First-principles data

Formula & Space group & System & Theory & Result \\
\hline
Mn2SiGe & P21 & - & PET-OMat-S (machine-learned potential) & bulk modulus B$_0$ 109 GPa \\
Pb$_4$C$_3$Ge & P-4m2 & C$_{\mathrm{Pb}}^{0}$ center (next to 2 C), cell size N$_{atoms}$ = 32 & DFT (PBE) & electronic density of states near the Fermi level (within about 0.4 eV) 0.185 states/eV per atom \\